DFT results

[r2SCAN+rVV10] rhombohedral NiPtTe2 (R3m): volume = 21.4 Å³/atom
[r2SCAN] Ta3Ru8Al5 (P4/mmm), (113) surface: surface energy = 2.90 J m-2